Fe8V2C (Cmmm, orthorhombic)
functional: r2SCAN
calculated Eg: 0.00 eV

MnHF (Pmn2_1, orthorhombic)
functional: a study of an altermagnet's splitting in HSE06 (with r2SCAN's k-mesh correction)
average altermagnetic spin splitting (HSE06): 0.141 eV

SnThS3 (Pnma, orthorhombic)
functional: r2SCAN+rVV10
net spin moment: 0.00 μB/atom

layered perovskite potassium tetrafluoronickelate
functional: r2SCAN+rVV10
incompressibility: 59 GPa
expt.: bulk modulus = 56.3 GPa (powder, 298 K, high-pressure XRD)

Co10AsO16 (P2/m)
functional: r2SCAN+U
density ρ: 5.78 g cm⁻³
formation energy ΔEcp relative to the most competing phases: 65 meV/atom
D(EF): 0.27 per eV per atom

P2S6Br2 (C2, monoclinic)
functional: r2SCAN+D4
net spin moment: 0.00 μB/atom

Bi4SnPbCs4 (I222, orthorhombic)
functional: HSE06
enthalpy of formation: -0.34 eV atom⁻¹

AlCu3 (I4/mmm, tetragonal)
functional: r2SCAN
calculated Eg: 0.00 eV